Computed values

Formula  Symmetry  Case  Theory  Remark  Formation enthalpy [eV]
Ga8TeSe5S2  P1  neutral Ga vacancy (site 3 of 8), pure-element reservoirs, 32-atom supercell  rVV10  doubtful  2.1
YCrO4F  C2/m  neutral Cr vacancy, pure-element reservoirs, 28-atom supercell  r2SCAN  -  10.5
TaAl  P63/mmc  neutral Ta self-interstitial, 36-atom simulation cell, Ta-rich chemical potentials  SCAN+rVV10  doubtful: it includes the strain energy of another functional's geometry  3.7
Ba3Rh2O7  I4/mmm  neutral O vacancy (site 2 of 3), pure-element reservoirs, 24-atom supercell  SevenNet-0 (machine-learned potential)  -  2.4
Zr3Pd2Zn  P4mm  neutral Zn vacancy, pure-element reservoirs, 24-atom supercell  HSE06  doubtful: it includes the strain energy of another functional's geometry  1.7
Ta8Nb5  P-1  neutral Nb antisite on the Ta site (site 4 of 4), 26-atom simulation cell, Ta-rich chemical potentials  PBEsol  -  0.0
SrRh6GeAs3  P-6m2  neutral Rh vacancy (11-fold site), pure-element reservoirs, 33-atom supercell  HSE06  doubtful: it includes the strain energy of another functional's geometry  1.8
Ga4N3P  Pmn21  neutral N vacancy (site 2 of 2), pure-element reservoirs, 32-atom supercell  r2SCAN+rVV10  doubtful: it includes the strain energy of another functional's geometry  3.0
Pt4SSe4Te3  Cm  neutral Pt vacancy (next to 5 Se and 1 Te), pure-element reservoirs, 24-atom supercell  r2SCAN+rVV10  -  2.6
TaW7  P-4m2  neutral W vacancy (site 1 of 3), 32-atom cell, W-rich  HSE06  doubtful: it includes the strain energy of another functional's geometry  4.8
W2Se3Te  P3m1  neutral Se vacancy (site 3 of 6), 36-atom cell, from the pure elements  SevenNet-0 (machine-learned potential)  doubtful: it includes the strain energy of another functional's geometry  2.9
Pb7Se6Te  R-3m  neutral Pb vacancy (site 3 of 4), 42-atom cell, from the pure elements  r2SCAN+rVV10  -  2.5
Ag9Al2Sn  P4/mmm  neutral Ag vacancy (site 2 of 4), pure-element reservoirs, 24-atom supercell  PBEsol  -  0.9
Ba2LiOsO6  Fm-3m  neutral Ba vacancy, 40-atom cell, from the pure elements  PBEsol  doubtful: two programs disagree under PBEsol  6.4
Sc2Rh5P2  P4/mmm  neutral Rh self-interstitial, pure-element reservoirs, 36-atom supercell  r2SCAN  -  2.1
LaAu5Ga2Sn  P4/mmm  neutral Au vacancy (8-fold site), pure-element reservoirs, 36-atom supercell  r2SCAN+SOC  doubtful: it includes the strain energy of another functional's geometry  0.6